Simulation summary

compound, symmetry, theory, density of states within about 0.2 eV of the Fermi level [states/eV per atom], spin polarisation near the Fermi level [%], largest spin moment on one atom [μB]
Al3Ag3Co2, No. 123, vdW-DF-cx, 0.505, 5.24, 0.395
PtFe2, No. 164, r2SCAN, 0.958, -70.76, 3.168